DFT results

When SbAsTe3 (Pnma) is calculated with r²SCAN+rVV10, the electrons per atom (filled shells, Sb 5s) is 1.9, the band centre from the valence band top (filled shells, Sb 5s) is -9.03 eV, the electrons per atom (filled shells, Sb 5p) is 2.8, the band centre from the valence band top (filled shells, Sb 5p) is -3.93 eV, the electrons per atom (filled shells, As 4s) is 1.9 and the band centre from the valence band top (filled shells, As 4s) is -10.83 eV.

We ran r2SCAN on Ti2Ni3Zn (P-3m1) and found that its electrons per atom (filled shells, Ti 3d) is 3.0, its band centre from the Fermi level (filled shells, Ti 3d) is -2.47 eV, its electrons per atom (filled shells, Ni 3d) is 8.8, its band centre from the Fermi level (filled shells, Ni 3d) is -2.42 eV, its electrons per atom (filled shells, Zn 3d) is 9.9 and its band centre from the Fermi level (filled shells, Zn 3d) is -7.33 eV.

We ran r2SCAN on ScNi3Zn9 (C2/m) and found that its electrons per atom (filled shells, Sc 3d) is 2.2, its band centre from the Fermi level (filled shells, Sc 3d) is -1.89 eV, its electrons per atom (filled shells, Ni 3d) is 9.0, its band centre from the Fermi level (filled shells, Ni 3d) is -1.89 eV, its electrons per atom (filled shells, Zn 3d) is 10 and its band centre from the Fermi level (filled shells, Zn 3d) is -7.54 eV.

When Ni (P63/mmc) is calculated with r2SCAN, the electrons per atom (filled shells, Ni 3d) is 8.8 and the band centre from the Fermi level (filled shells, Ni 3d) is -2.39 eV.

When Zr4Zn3In (P4/mmm) is calculated with r2SCAN, the electrons per atom (filled shells, Zr 4d) is 3.4, the band centre from the Fermi level (filled shells, Zr 4d) is -1.84 eV, the electrons per atom (filled shells, Zn 3d) is 9.9, the band centre from the Fermi level (filled shells, Zn 3d) is -7.45 eV, the electrons per atom (filled shells, In 5s) is 1.1 and the band centre from the Fermi level (filled shells, In 5s) is -6.36 eV.

When YAu3Ga2 (C2/m) is calculated with r2SCAN, the electrons per atom (filled shells, Ga 4p) is 2.5 and the band centre from the Fermi level (filled shells, Ga 4p) is -3.54 eV.

We ran r²SCAN+U on MnTi2NbO8 (Cmmm) and found that its electrons per atom (filled shells, Mn 3d) is 4.9, its band centre from the valence band top (filled shells, Mn 3d) is -3.83 eV, its electrons per atom (filled shells, Ti 3d) is 1.8, its band centre from the valence band top (filled shells, Ti 3d) is -4.07 eV, its electrons per atom (filled shells, Nb 4d) is 2.4 and its band centre from the valence band top (filled shells, Nb 4d) is -4.84 eV.

We ran r2SCAN on Y5GeAs4 (I4/m) and found that its electrons per atom (filled shells, Y 4d) is 1.9, its electrons per atom (filled shells, Ge 4s) is 1.4, its band centre from the Fermi level (filled shells, Ge 4s) is -7.51 eV, its electrons per atom (filled shells, Ge 4p) is 3.1, its band centre from the Fermi level (filled shells, Ge 4p) is -0.97 eV and its electrons per atom (filled shells, As 4s) is 1.5.

We ran r2SCAN on Na2CdZrS4 (P2/m) and found that its electrons per atom (filled shells, Cd 4d) is 10, its band centre from the valence band top (filled shells, Cd 4d) is -7.72 eV, its electrons per atom (filled shells, Zr 4d) is 2.5, its electrons per atom (filled shells, S 3p) is 5.0 and its band centre from the valence band top (filled shells, S 3p) is -2.26 eV.

We ran r²SCAN+rVV10 on TlGdMnSe3 (Cmcm) and found that its electrons per atom (filled shells, Tl 6s) is 1.9, its band centre from the valence band top (filled shells, Tl 6s) is -4.42 eV, its electrons per atom (filled shells, Tl 6p) is 0.9, its electrons per atom (filled shells, Gd 5d) is 1.9, its electrons per atom (filled shells, Gd 4f) is 7.1 and its band centre from the valence band top (filled shells, Gd 4f) is -4.72 eV.

We ran r²SCAN+rVV10 on La6MnBi2 (P-62m) and found that its electrons per atom (filled shells, La 5d) is 2.2, its band centre from the Fermi level (filled shells, La 5d) is -1.38 eV, its electrons per atom (filled shells, La 4f) is 0.1, its band centre from the Fermi level (filled shells, La 4f) is -1.12 eV, its electrons per atom (filled shells, Mn 3d) is 5.4 and its band centre from the Fermi level (filled shells, Mn 3d) is -3.23 eV.

We ran r2SCAN on Pd8CuGa2 (Immm) and found that its electrons per atom (filled shells, Ga 4p) is 2.0 and its band centre from the Fermi level (filled shells, Ga 4p) is -3.76 eV.

When Nb4FeBi2 (I4/mcm) is calculated with r2SCAN, the electrons per atom (filled shells, Nb 4d) is 4.3, the band centre from the Fermi level (filled shells, Nb 4d) is -2.30 eV, the electrons per atom (filled shells, Fe 3d) is 6.6, the band centre from the Fermi level (filled shells, Fe 3d) is -3.06 eV, the electrons per atom (filled shells, Bi 6s) is 1.6 and the band centre from the Fermi level (filled shells, Bi 6s) is -11.72 eV.

When LaZnSi (I-4m2) is calculated with r2SCAN, the electrons per atom (filled shells, Si 3p) is 3.3 and the band centre from the Fermi level (filled shells, Si 3p) is -2.60 eV.

We ran r2SCAN on Mg4MnS5 (C2/m) and found that its electrons per atom (filled shells, Mn 3d) is 5.3, its band centre from the valence band top (filled shells, Mn 3d) is -2.52 eV, its electrons per atom (filled shells, S 3p) is 5.4 and its band centre from the valence band top (filled shells, S 3p) is -2.77 eV.

We ran r2SCAN on Ni2MnIn (I4/mmm) and found that its electrons per atom (filled shells, Ni 3d) is 8.9, its band centre from the Fermi level (filled shells, Ni 3d) is -2.19 eV, its electrons per atom (filled shells, Mn 3d) is 5.6, its band centre from the Fermi level (filled shells, Mn 3d) is -3.06 eV, its electrons per atom (filled shells, In 5s) is 1.3 and its band centre from the Fermi level (filled shells, In 5s) is -6.94 eV.

When Pd8PtTe2 (C2/m) is calculated with r2SCAN, the electrons per atom (filled shells, Te 5p) is 3.8 and the band centre from the Fermi level (filled shells, Te 5p) is -5.03 eV.

When LaNi3CuZn (P2/m) is calculated with r2SCAN, the electrons per atom (filled shells, Cu 3d) is 9.7, the band centre from the Fermi level (filled shells, Cu 3d) is -3.31 eV, the electrons per atom (filled shells, Zn 3d) is 9.9 and the band centre from the Fermi level (filled shells, Zn 3d) is -7.49 eV.

We ran r2SCAN on Fe2PdAu (P4/mmm) and found that its electrons per atom (filled shells, Fe 3d) is 6.6, its band centre from the Fermi level (filled shells, Fe 3d) is -3.15 eV, its electrons per atom (filled shells, Pd 4d) is 9.4, its band centre from the Fermi level (filled shells, Pd 4d) is -3.50 eV, its electrons per atom (filled shells, Au 5d) is 9.6 and its band centre from the Fermi level (filled shells, Au 5d) is -5.40 eV.

When LiTl2MnBr6 (P21/c) is calculated with r²SCAN+U+rVV10, the electrons per atom (filled shells, Tl 6s) is 2.0, the band centre from the valence band top (filled shells, Tl 6s) is -3.28 eV, the electrons per atom (filled shells, Tl 6p) is 0.8, the electrons per atom (filled shells, Mn 3d) is 5.1, the band centre from the valence band top (filled shells, Mn 3d) is -3.97 eV and the electrons per atom (filled shells, Br 4p) is 5.4.

We ran r²SCAN+rVV10 on InAlTe3 (P21/c) and found that its electrons per atom (filled shells, Te 5p) is 4.3 and its band centre from the valence band top (filled shells, Te 5p) is -2.17 eV.

We ran r2SCAN on TaRuSi (P-62m) and found that its electrons per atom (filled shells, Ta 5d) is 4.0, its band centre from the Fermi level (filled shells, Ta 5d) is -3.10 eV, its electrons per atom (filled shells, Ru 4d) is 7.4, its band centre from the Fermi level (filled shells, Ru 4d) is -3.14 eV, its electrons per atom (filled shells, Si 3p) is 2.9 and its band centre from the Fermi level (filled shells, Si 3p) is -4.33 eV.

When W2TeSeS2 (P3m1) is calculated with r²SCAN+rVV10, the electrons per atom (filled shells, Se 4p) is 4.2, the band centre from the valence band top (filled shells, Se 4p) is -4.21 eV, the electrons per atom (filled shells, S 3p) is 4.3 and the band centre from the valence band top (filled shells, S 3p) is -4.88 eV.

When Sr4GaNbO8 (P21/c) is calculated with r2SCAN, the electrons per atom (filled shells, Ga 4s) is 0.5, the band centre from the valence band top (filled shells, Ga 4s) is -4.64 eV, the electrons per atom (filled shells, Ga 4p) is 0.9, the band centre from the valence band top (filled shells, Ga 4p) is -2.35 eV, the electrons per atom (filled shells, Nb 4d) is 2.6 and the band centre from the valence band top (filled shells, Nb 4d) is -3.33 eV.

We ran r2SCAN on SrCa3Ga2 (Pmc21) and found that its electrons per atom (filled shells, Ga 4s) is 1.7, its band centre from the Fermi level (filled shells, Ga 4s) is -5.64 eV, its electrons per atom (filled shells, Ga 4p) is 3.5 and its band centre from the Fermi level (filled shells, Ga 4p) is -0.89 eV.

We ran r2SCAN on LaCo2BP (I4mm) and found that its electrons per atom (filled shells, La 5d) is 2.2, its band centre from the Fermi level (filled shells, La 5d) is -3.04 eV, its electrons per atom (filled shells, La 4f) is 0.2, its band centre from the Fermi level (filled shells, La 4f) is -2.05 eV, its electrons per atom (filled shells, Co 3d) is 7.9 and its band centre from the Fermi level (filled shells, Co 3d) is -2.42 eV.

When AuGeP2 (I-42d) is calculated with r2SCAN, the electrons per atom (filled shells, Au 5d) is 9.5, the band centre from the Fermi level (filled shells, Au 5d) is -4.99 eV, the electrons per atom (filled shells, Ge 4s) is 1.3, the band centre from the Fermi level (filled shells, Ge 4s) is -9.82 eV, the electrons per atom (filled shells, Ge 4p) is 2.4 and the electrons per atom (filled shells, P 3p) is 3.7.

We ran r2SCAN on Mg2PtIrO8 (Cmmm) and found that its electrons per atom (filled shells, Pt 5d) is 7.2, its band centre from the Fermi level (filled shells, Pt 5d) is -4.73 eV, its electrons per atom (filled shells, Ir 5d) is 6.0, its band centre from the Fermi level (filled shells, Ir 5d) is -5.30 eV, its electrons per atom (filled shells, O 2p) is 4.9 and its band centre from the Fermi level (filled shells, O 2p) is -3.44 eV.

When Sb2(SO4)3 (R-3) is calculated with r2SCAN, the electrons per atom (filled shells, Sb 5s) is 1.7, the band centre from the valence band top (filled shells, Sb 5s) is -5.68 eV, the electrons per atom (filled shells, Sb 5p) is 1.3, the band centre from the valence band top (filled shells, Sb 5p) is -5.15 eV, the electrons per atom (filled shells, S 3p) is 1.2 and the band centre from the valence band top (filled shells, S 3p) is -6.40 eV.

We ran r2SCAN on AuInSn (P42/mmc) and found that its electrons per atom (filled shells, Sn 5s) is 1.6, its band centre from the Fermi level (filled shells, Sn 5s) is -7.17 eV, its electrons per atom (filled shells, Sn 5p) is 2.5 and its band centre from the Fermi level (filled shells, Sn 5p) is -3.65 eV.

We ran r2SCAN on CoPt12In3 (P4/mmm) and found that its electrons per atom (filled shells, In 5p) is 2.1 and its band centre from the Fermi level (filled shells, In 5p) is -4.76 eV.

When Ca3AgIn3Si2 (P-62m) is calculated with r2SCAN, the electrons per atom (filled shells, Ag 4d) is 9.7, the band centre from the Fermi level (filled shells, Ag 4d) is -5.40 eV, the electrons per atom (filled shells, In 5s) is 1.3, the band centre from the Fermi level (filled shells, In 5s) is -5.89 eV, the electrons per atom (filled shells, In 5p) is 2.5 and the band centre from the Fermi level (filled shells, In 5p) is -3.02 eV.